{"formula": "rhombohedral InBiS₂", "sg": "No. 166", "xc": "HSE06 hybrid DFT", "Young's modulus [GPa]": 55.8, "G-modulus [GPa]": 22, "bulk modulus [GPa]": 41}